Computed values

Calculations on the Zn-F pair (Zn$_{In}$–F$_{O}$) in c-In$_2$O$_3$ (charge +1, spin 1/2, on the In site with 6 O at a mean 2.19 Å, about C1 symmetry, nucleus: In with 6 O at 2.12 to 2.38 Å, 2.38 Å from the atom with the most spin) with r²SCAN on HSE06 geometries yield a quadrupolar coupling constant C$_Q$ of ¹¹⁵In of -110 MHz and a N↑ − N↓ in the atom's Voronoi cell of -0.003 electrons.